{"formula": "amorphous HfO₂ with 6.7 OH groups/nm²", "case": "surface Hf atom (bonded to 6 O, and to Br of the adsorbate; 3.1 Å below the adsorbate-free surface's top heavy atom) beside intact adsorbed HfBr4, coverage 0.84 per nm²", "xc": "PBEsol ΔSCF on r²SCAN+rVV10 geometries", "remark": "its lab check passed, but had no case like this; one small patch, and a learned potential made the glass; its calibration, in a metal, may not carry over; less sure for a transition metal in a compound", "core-level Hf 4f7/2 binding energy (from the vacuum level of the adsorbate-free surface, calibrated to one measured line) [eV]": 20.62}